Simulation summary

compound	space group	case	method	ionization potential (IP) [eV]
ZnInGeAs₃	Cm, #8	(010) facet, thickness t = 4.1 Å	DFT-r2SCAN	5.3
Rb2PdO2	Cmc21	(010) surface, 11.2 Å film	DFT-HSE06	2.6